[r2SCAN+rVV10 on rev-vdW-DF2 geometries] bare (100)-oriented copper surface, ordered monolayer of the phosphonic acid C11H25O3P (R-PO(OH)2 → RPO3H* + ½ H2, R = undecyl) (remark: not checked against measurements; a small difference, which magnifies errors; at one density or more, a proton has passed between the heads, so the equation gives their average form): energy change per molecule added on taking the packing density from 4.51 to 5.26 per nm² (negative if energy is released) = -2.5 eV